First-principles data

[DFT-r2SCAN] InPt₂S₃ (space group P3̄m1, no. 164): lattice constant a = 7.228 Å